α-cristobalite SiO2(101) with 4.9 single silanols per nm², band of the antisymmetric C-H stretch of CH3 bonded to N (the higher in wavenumber of 2 such; 9 modes per cell) at the reacting site after the step Zn-O-H* + Hf(NMe2)4 → Zn-O-Hf(NMe2)3* + HNMe2 (earlier: ZnMe2 binds at O-H and loses Me as CH4, then H2O replaces the grafted group's Me with OH, releasing CH4), 1.6 nm² cell
functional: rev-vdW-DF2
remark: such values missed their lab check in r2SCAN+rVV10; the product may have lower forms
ω_harm (intensity-weighted mean): 2949 cm^-1

α-Ge, substitutional carbon paired with hydrogen at an interstitial site, at the measured lattice, charge 0, C3v symmetry, local vibrational mode: the 3rd highest of 4, 2-fold degenerate
functional: DFT-HSE06
harmonic frequency calculated in the 64-atom host supercell with one k-point: 564 cm^-1

bare Ru(0001), band of the antisymmetric deformation of CH3 bonded to N (the lower in wavenumber of 2 such; 2 modes per cell) at the reacting site before the step NMe2* → MeN=CH2* + H* (earlier: NMe2 is adsorbed alone), 1.0 nm² cell
functional: r2SCAN+rVV10
remark: such values missed their lab check in r2SCAN+rVV10
ω_harm (intensity-weighted mean): 1367 cm^-1
harmonic frequency ω of the deuterated analog (D for H): 979 cm^-1

2H-WSe2 (space group P63/mmc), Cl on Se's site, 2H polytype, at the measured lattice, charge +1, C3v symmetry, local vibrational mode: the only one
functional: DFT-HSE06
remark: may lie within the host's longitudinal optical band
harmonic vibrational frequency: 327 cm^-1

m-ZrO2, nitrogen incorporated on the oxygen sublattice paired with strontium incorporated on the zirconium sublattice, charge +3, at a 3-fold site of O, C1 symmetry, local vibrational mode: the 2nd highest of 2, an asymmetric O-N-O stretch
functional: DFT-r2SCAN
remark: its lab check passed, but had no case like this
harmonic vibrational frequency: 1204 cm^-1
harmonic wavenumber after ¹⁴N → ¹⁵N isotopic substitution at the defect N atom: 1180 cm^-1
harmonic vibrational frequency with ¹⁸O substituted for ¹⁶O at an O site 1.27 Å from the defect N atom: 1182 cm^-1

clean Rh(111), band of the antisymmetric deformation of CH3 bonded to two Rh (the lower in wavenumber of 2 such; one mode per cell) at the reacting site after the step AlMe3 → AlMe2* + Me*, cell area 1.0 nm²
functional: r2SCAN+rVV10
remark: such values missed their lab check in r2SCAN+rVV10; the product may have lower forms
harmonic frequency: 1256 cm^-1
harmonic frequency ω of the deuterated analog (D for H): 903 cm^-1

hydroxylated α-Al2O3(0001), with 15.3 bridging OH per nm², band of the umbrella of CH3 bonded to C (one mode per cell) at the reacting site after the step O-H* + Si(nPr)Cl3 → O-Si(nPr)Cl2* + HCl, 1.4 nm² cell
functional: rev-vdW-DF2
remark: such values missed their lab check in r2SCAN+rVV10; the product may have lower forms
harmonic frequency: 1357 cm^-1

w-AlN, lithium incorporated on the aluminum sublattice paired with silicon incorporated on the aluminum sublattice, charge 0, C1 symmetry, local vibrational mode: the 2nd highest of 2, mainly a stretch of N-Li, in a phonon gap
functional: DFT-r2SCAN
remark: its lab check passed, but had no case like this
harmonic vibrational frequency: 602 cm^-1
harmonic frequency ω with nitrogen-15 substituted for one nitrogen-14 atom at a distance of 1.95 Å from the defect's lithium: 598 cm^-1

cubic Y2O3, calcium incorporated on the yttrium sublattice paired with nitrogen incorporated on the oxygen sublattice, charge +3, C1 symmetry, local vibrational mode: the 2nd highest of 3, an asymmetric O-N-O stretch
functional: HSE06 at r2SCAN's lattice
remark: its lab check passed, but had no case like this
harmonic vibrational frequency: 991 cm^-1

otherwise H-covered Si(110), band of the Ge-H stretch of GeH3 bonded to Si (4 modes per cell) at the reacting site after the step Ge2H6(g) → GeH3* + GeH3* (at two top atoms that face each other across a trough (bare Si and bare Si)), 1.3 nm² cell
functional: r2SCAN+rVV10
remark: the product may have lower forms
ω_harm (intensity-weighted mean): 2135 cm^-1
Morse-corrected vibrational frequency: 2058 cm^-1
harmonic frequency ω of the deuterated analog (D for H): 1518 cm^-1

zinc-blende ZnS (space group F-43m), interstitial H next to interstitial H, charge 0, D2d symmetry, local vibrational mode: the 2nd highest of 4, mainly a rattling of the whole H2 molecule, 2-fold degenerate
functional: RPBE at r2SCAN's lattice
harmonic frequency calculated in the 64-atom host supercell with one k-point: 756 cm^-1

hexagonal La2O3 (space group P-3m1), aluminum incorporated on the lanthanum sublattice paired with yttrium incorporated on the lanthanum sublattice, charge 0, C1 but nearly Cs symmetry, local vibrational mode: the highest of 4, mainly a stretch of O-Al
functional: DFT-r2SCAN
remark: its lab check passed, but had no case like this
harmonic vibrational frequency: 692 cm^-1
harmonic vibrational frequency with ¹⁸O substituted for ¹⁶O at an O site 1.78 Å from the defect Al atom: 686 cm^-1

clean Al(111), band of the antisymmetric deformation of CH3 bonded to Si (mixed with the antisymmetric deformation of CH3 bonded to Al; 4 modes per cell) at the reacting site after the step SiMe3* → SiMe2* + Me* (earlier: SiMe3(NMe2) dissociates at its bond to NMe2), cell area 1.1 nm²
functional: r2SCAN+rVV10
remark: such values missed their lab check in r2SCAN+rVV10; the product may have lower forms
ω_harm (intensity-weighted mean): 1437 cm^-1
harmonic frequency ω of the deuterated analog (D for H): 1038 cm^-1

adsorbate-free GaN(10-10), band of the antisymmetric N-C stretch of CH3 bonded to N (mixed with the rock of CH3 bonded to N; the higher in wavenumber of 2 such; 2 modes per cell) at the reacting site after the step Hf(NMe2)4 → Hf(NMe2)3* + NMe2*, cell area 1.0 nm²
functional: DFT-PBEsol
remark: the product may have lower forms
ω_harm (intensity-weighted mean): 1140 cm^-1

clean Ir(111), band of the C-C stretch of CH bonded to two C and Co (the lower in wavenumber of 2 such; one mode per cell) at the reacting site after the step CoCp(CO)2 → Co(C5H5)(CO)* + CO*, cell area 1.0 nm²
functional: r2SCAN+rVV10
remark: such values missed their lab check in r2SCAN+rVV10; the product may have lower forms
harmonic frequency: 1138 cm^-1
harmonic frequency ω of the deuterated analog (D for H): 1079 cm^-1

a-InGaZnO4 terminated by OH at an areal density of 6.9 nm⁻², band of the antisymmetric Hf-Cl stretch of Cl bonded to Hf (one mode per cell) at the reacting site after the step O-H* + O-HfCl3* → (O)2HfCl2* + HCl (earlier: HfCl4 binds at O-H and loses Cl as HCl), cell area 1.2 nm²
functional: DFT-PBEsol
remark: such values missed their lab check in r2SCAN+rVV10; one small patch, and a learned potential made the glass; the product may have lower forms
harmonic frequency: 374 cm^-1

clean Mo(110), band of the Pt-C stretch of CH3 bonded to two Mo and Pt (mixed with the Pt-C stretch of CH3 bonded to Pt; one mode per cell) at the reacting site after the step Pt(MeCp)Me3 → Pt(MeCp)Me2* + Me*, cell area 1.1 nm²
functional: rev-vdW-DF2
remark: such values missed their lab check in r2SCAN+rVV10; other bonds also changed, which the equation doesn't show; the product may have lower forms
harmonic frequency: 481 cm^-1

NH2/NH-terminated β-Si3N4(0001) (6.0 NH2 nm⁻², 6.0 NH nm⁻²), band of the antisymmetric N-H stretch of NH2 bonded to Hf (2 modes per cell) at the reacting site after the step N-Hf(NH2)(NEtMe)2* + NH3 → N-Hf(NH2)2(NEtMe)* + HNEtMe (earlier: Hf(NEtMe)4 binds at N-H and loses NEtMe as HNEtMe, then NH3 replaces the grafted group's NEtMe with NH2, releasing HNEtMe), cell area 1.5 nm²
functional: DFT-PBEsol
remark: such values missed their lab check in r2SCAN+rVV10; the product may have lower forms
ω_harm (intensity-weighted mean): 3508 cm^-1

monoclinic Ga2O3, carbon incorporated on the oxygen sublattice paired with nitrogen incorporated on the oxygen sublattice, charge +1, at a 3-fold site of O, C1 symmetry, local vibrational mode: the 2nd highest of 2
functional: RPBE at r2SCAN's lattice
remark: its lab check passed, but had no case like this; may lie within the host's longitudinal optical band
harmonic vibrational frequency: 814 cm^-1

2H-WS2 (space group P63/mmc), carbon incorporated on the sulfur sublattice paired with molybdenum incorporated on the tungsten sublattice, 2H polytype, at the measured lattice, charge 0, Cs symmetry, local vibrational mode: the 2nd highest of 5
functional: DFT-r2SCAN
harmonic vibrational frequency: 646 cm^-1
harmonic wavenumber ν̃ with the defect's carbon-12 atom replaced by carbon-13: 623 cm^-1

TiN(111) with a full layer of O on the sites of the next N layer and H on one O in three, band of the antisymmetric Ti-O stretch of OH bonded to three Ti (mixed with the antisymmetric Ti-O stretch of O bonded to Mo and three Ti; 5 modes per cell) at the reacting site after the step O-H* + MoO2Cl2 → O-MoO2Cl* + HCl, cell area 0.9 nm²
functional: DFT-PBEsol
remark: such values missed their lab check in r2SCAN+rVV10; an idealized termination; the product may have lower forms; less sure, as it couples to atoms that were held
ω_harm (intensity-weighted mean): 352 cm^-1